- orthorhombic Hg4 P2 Se3 [No. 17]: HSE computed minimum direct energy gap 1.13 eV, computed band gap in the presence of spin-orbit coupling 1.10 eV